First-principles data

## Mg7Dy10Eu3Fe4 intermetallic in R3m
PBE+U results
formation energy: 0.07 eV per atom

## iron(II) selenide (FeSe), 2D sheet
PBE results
remark: doubtful; without LO-TO splitting
highest zone-center phonon frequency: 326 cm⁻¹

## Ti3Pt3Ge2Si in C2221
LDA results
remark: doubtful: it includes the strain energy of another functional's geometry
formation energy: -0.92 eV per atom

## Cd3S2Se in P3m1, ε_biax = -2% in the (0001) plane
PBE results
lowest optical phonon at the zone centre (negative if imaginary): 34.68 cm⁻¹

## ordered In0.5Ga0.5As0.5Sb0.5 in Pmm2
AM05 results
formation energy: -0.17 eV per atom

## antiperovskite Ca3SnO
optB86b-vdW results
remark: without LO-TO splitting
highest zone-center phonon frequency: 304 cm⁻¹

## ordered AlP0.5As0.25Sb0.25 in Pmm2
PBEsol results
hole mass (harmonic mean over directions): 0.365 m_e

## L12 AuPd3 in Pm-3m
LDA results
theoretical band gap: 0.00 eV

## wurtzite-derived zinc silicon nitride, [100] axis strained by +1.5%, remaining dimensions unchanged
PBE results
mean electron effective mass: 0.32 electron masses

## Gd3Pt2Al2 intermetallic in Pbcm
PBE+U results
theoretical gap between filled and empty bands at the mesh's k-points, which can be wider than the band gap (0 if under 0.1 eV): 0.00 eV

## ordered InSe0.75S0.25, 2D sheet, +4% in-plane biaxial strain
PET-OMAD-S (machine-learned potential) results
energy relative to the unstrained cell: 21.39 meV/atom
mean in-plane stress, positive in tension: 2.312 N/m

## ordered Cd0.5Hg0.5Se0.5Te0.5 in P3m1
MACE-MPA-0 (machine-learned potential) results
volume: 33.9 Å³ per atom